First-principles data

A neutral Cl-on-In antisite defect (Cl_In) in rhombohedral Cl6Cu2InTl (R-3) (40 atoms per supercell) was studied in LDA (remark: doubtful: the moment doesn't fit the electron count, so bands are partly filled on this k-mesh), where its net spin magnetisation per cell equals 0.660 μB and its maximum local spin moment equals 0.060 μB.